According to r²SCAN+rVV10, intermetallic MgPd2Ga [Fm-3m, #225] has a computed band gap Eg of 0.0 eV.

At the HSE06+D3 level, an atomically thin sheet of Al2Si2P3Br3 [P31m, #157] (layer count 4) shows a computed band gap Eg of 2.5 eV.